DFT results

## Ba₃Sr₉Bi₄Br₁₂ (021) in C2
r2SCAN meta-GGA results
surface energy: 0.24 J/m²

## LaBi2Cu3O3S3 in Pmmn
r2SCAN meta-GGA results
shear modulus: 41 GPa
Young's modulus: 108 GPa

## Ag₂Pt₂Ti₂O₉ in P3̄c1
r2SCAN meta-GGA results
volume: 12.1 Å³ per atom

## kyawthuite (BiSbO₄)
r2SCAN meta-GGA results
magnetic moment: 0.00 μB per atom